- CoPt3Si8 (R-3m): SCAN formation energy -0.57 eV/atom
- Cu4 O1 S1 (P-43m): DFT-PBEsol formation energy -0.21 eV/atom
- stannite Cu2HgSnSe4: WC formation energy -0.22 eV/atom
- Pb3 Sn1 Te4 (Pm-3m): DFT (LDA) formation energy -0.33 eV/atom
- LiCoHf2F11 (C2/m): PBE+U formation energy -3.71 eV/atom
- C1 N3 Ti1 W3 (P3m1): PET-OMat-S (machine-learned potential) formation energy -0.45 eV/atom
- Al2 La1 O6 Ti1 (I-42m): DFT-PBEsol formation energy -3.06 eV/atom
- Ge1 Pd3 Ru3 Si2 (P-6): MACE-MPA-0 (machine-learned potential) formation energy -0.41 eV/atom
- AgH2AlCO5 (Imma): r2SCAN+D3(BJ) (remark: doubtful: it includes the strain energy of another functional's geometry) formation energy -1.61 eV/atom
- NaC8 (Fddd): PET-OMAD-S (machine-learned potential) formation energy -0.03 eV/atom
- Pd1 Si4 (Ccce): DFT-r2SCAN formation energy 0.12 eV/atom
- O9 Pb3 Sn1 Ti2 (Pm): DFT-r2SCAN (remark: doubtful: it includes the strain energy of another functional's geometry) formation energy -2.25 eV/atom